First-principles data

| Compound | System | Functional | Remark | Result |
|---|---|---|---|---|
| clean tungsten (110) surface | reaction HfCp(OMe)3 → Hf(OMe)3* + C5H5* (HfCp(OMe)3 = (cyclopentadienyl)trimethoxohafnium), lateral cell area 1.13 nm², under 10 Pa of gas | transition-state theory on r2SCAN+rVV10 | this method missed its lab check on sticking probabilities; with estimated vibrations | log10 of the pre-exponential factor for the reaction from the adsorbed state in s⁻¹ at 250 °C 13.1; log10(k/s⁻¹) from the adsorbed state at 250 °C -0.1 |
| bare (100) face of TiN | reaction SiMe3(NEt2) → C7H18NSi* + H* (by C-H scission, with the H going to the surface's N; SiMe3(NEt2) = (diethylamino)trimethylsilane), lateral cell area 1.16 nm², under 10 Pa of gas | transition-state theory on r2SCAN+rVV10 | this method missed its lab check on sticking probabilities; with estimated vibrations | log10 of the pre-exponential factor for the reaction from the adsorbed state in s⁻¹ at 250 °C 12.2; log10(k/s⁻¹) from the adsorbed state at 250 °C 2.2 |
| bare Ru(0001) | reaction HfCp2Cl2 → Hf(C5H5)2Cl* + Cl* (HfCp2Cl2 = dichlorobis(cyclopentadienyl)hafnium) at a full inhibitor layer of acetic acid (bound by AcOH → C2H3O2* + ½ H2; 7.6 per nm²), 1.57 nm² cell, gas at 10 Pa | transition-state theory on r2SCAN+rVV10 | not checked against measurements; a surface atom is drawn up, over an unknown barrier; an inhibitor lifts off the surface, over an unknown barrier; from a constrained structure, not a true saddle; includes a rearrangement of the surface; the inhibitors move aside, over an unknown barrier; with estimated vibrations | log10 of the pre-exponential factor for the reaction from the adsorbed state in s⁻¹ at 250 °C 11.6; log10(k/s⁻¹) from the adsorbed state at 250 °C -29.7 |
| a-Al2O3 (7.2 OH/nm²) | reaction O-H* + MoO2Br2 → O-MoO2Br* + HBr at a full inhibitor layer of aniline (bound by aniline + OH* → C6H6N* + H2O; 4.5 per nm²), lateral cell area 1.11 nm², under 10 Pa of gas | transition-state theory on r2SCAN+rVV10 | not checked against measurements; from a constrained structure, not a true saddle; one patch of a glass that a learned potential made; the slab has a lower form; the top may be a constrained point on the way into the layer; with estimated vibrations | log10 of the pre-exponential factor for the reaction from the adsorbed state in s⁻¹ at 400 °C 12.2; log10(k/s⁻¹) from the adsorbed state at 400 °C 0.2 |
| amorphous HfO2 slab with a surface OH density of 6.7 nm⁻² after a single ligand exchange between Ru(EtCp)2 and O-H* giving O-Ru(EtCp)* and HEtCp | reaction Ru(EtCp)* + H2 → RuH(EtCp)* + H* (with that H on an atom that held the fragment), lateral cell area 1.19 nm², under 10 Pa of gas | transition-state theory on r2SCAN+rVV10 | not checked against measurements; one patch of a glass that a learned potential made; the adsorbed molecule has a nearly broken bond; the reference surface relaxed to a lower form; with estimated vibrations | log10 of the pre-exponential factor for the reaction from the adsorbed state in s⁻¹ at 250 °C 13.0; log10(k/s⁻¹) from the adsorbed state at 250 °C 6.2 |
| a-SiO2 (4.1 OH/nm²) | reaction O-[C4H12NSi]* + HfCp2Me2 → O-Hf(C5H5)2Me* + [C4H12NSi]Me (HfCp2Me2 = bis(cyclopentadienyl)dimethylhafnium) at a full inhibitor layer of bis(dimethylamino)dimethylsilane (bound by SiMe2(NMe2)2 + H* → SiC4H12N* + C2H7N; 2.1 per nm²), less one molecule per cell,, lateral cell area 1.45 nm², under 10 Pa of gas | transition-state theory on r2SCAN+rVV10 | not checked against measurements; a higher saddle may lie on the way; from a constrained structure, not a true saddle; one patch of a glass that a learned potential made; the reference layer relaxed to a lower form; the slab has a lower form; with estimated vibrations | log10 of the pre-exponential factor for the reaction from the adsorbed state in s⁻¹ at 250 °C 12.3; log10(k/s⁻¹) from the adsorbed state at 250 °C -16.4 |
| clean copper (111) surface | reaction RuO4 → RuO3* + O* at a full inhibitor layer of benzenethiol (bound by PhSH → C6H5S* + ½ H2; 5.4 per nm²), less one molecule per cell,, lateral cell area 1.48 nm², under 10 Pa of gas | transition-state theory on r2SCAN+rVV10 | not checked against measurements; from a constrained structure, not a true saddle; the adsorbed precursor is ionized, so this holds only at about one per cell; the inhibitors move aside, over an unknown barrier; the top may be a constrained point on the way into the layer; with estimated vibrations | log10 of the pre-exponential factor for the reaction from the adsorbed state in s⁻¹ at 250 °C 12.1; log10(k/s⁻¹) from the adsorbed state at 250 °C 4.0 |
| amorphous Si3N4 film surface with NH2 and NH site densities of 4.3 and 4.3 nm⁻², respectively | reaction [C7H5O2]* + Ru(EtCp)2 → EtCp* + [C7H5O2]Ru(EtCp) (Ru(EtCp)2 = bis(ethylcyclopentadienyl)ruthenium) at a full inhibitor layer of benzoic acid (bound by PhCOOH + NH2* → C7H5O2* + NH3; 4.3 per nm²), less one molecule per cell,, lateral cell area 1.16 nm², under 10 Pa of gas | transition-state theory on r2SCAN+rVV10 | not checked against measurements; from a constrained structure, not a true saddle; its edge-sharing tetrahedra may be unusually reactive; one patch of a glass that a learned potential made; the slab has a lower form; with estimated vibrations | log10 of the pre-exponential factor for the reaction from the adsorbed state in s⁻¹ at 250 °C 12.9; log10(k/s⁻¹) from the adsorbed state at 250 °C -54.5 |
| clean molybdenum (110) surface | reaction [C6H17N2Si]* + MoCp2H2 → H* + [C6H17N2Si]MoH(C5H5)2* (MoCp2H2 = bis(cyclopentadienyl)dihydridomolybdenum) at a full inhibitor layer of bis(dimethylamino)dimethylsilane (bound by SiMe2(NMe2)2 → SiC6H17N2* + ½ H2; 2.0 per nm²), lateral cell area 1.54 nm², under 10 Pa of gas | transition-state theory on r2SCAN+rVV10 | not checked against measurements; a structure isn't fully relaxed; from a constrained structure, not a true saddle; other bonds change too; with estimated vibrations | log10 of the pre-exponential factor for the reaction from the adsorbed state in s⁻¹ at 250 °C 11.9; log10(k/s⁻¹) from the adsorbed state at 250 °C -17.6 |